Simulation summary

| Crystal | Case | Functional | Remark | Binding energy relative to the free atom (positive = bound) [eV] |
|---|---|---|---|---|
| single Co adatom on hydroxylated monoclinic HfO2(-111), with 2.3 terminal OH and 2.3 bridging OH per nm² | unreacted with the surface | HSE06+D3(BJ)//r2SCAN+rVV10 | the same calculation in r2SCAN+rVV10 missed its lab check | 1.32 |